DFT results

## rhombohedral KGeP (R3m, no. 160)
PET-OMat-S (machine-learned potential) results
volume: 26.0 Å³/atom

## trigonal In2AlP2Sb (P-3m1, no. 164)
r2SCAN meta-GGA results
lattice constant a: 3.818 Å
lattice constant c: 10.21 Å
density: 5.674 g/cm³
mean distance to the nearest neighbour: 2.715 Å

## tetragonal Lu3Co2Zn (P4/mmm, no. 123)
HSE06 hybrid DFT results
remark: doubtful
elastic constant C44: 56.24 GPa
Poisson's ratio (Hill average): 0.206
longitudinal speed of sound in a polycrystal: 3.724 km/s
transverse speed of sound in a polycrystal: 2.267 km/s
elastic Debye temperature: 274.7 K

## orthorhombic Ta11Mo (Cmmm, no. 65)
MACE-MPA-0 (machine-learned potential) results
volume: 18.0 Å³/atom